Y₂TaNbO₈ (P2); DFT (PBEsol); directional harmonic mean hole mass ⟨1/mh*⟩⁻¹: 1.755 m_0
YTaN₂O (Ima2); DFT (PBEsol); directional harmonic mean hole mass ⟨1/mh*⟩⁻¹: 1.584 m_0; isotropic shear modulus μ (Hill approximation): 107.2 GPa; Young's modulus (Voigt–Reuss–Hill average): 277.6 GPa; relative energy E_rel (reference: P21/c structure): 34.54 meV/atom; Poisson's ratio (Voigt–Reuss–Hill average): 0.295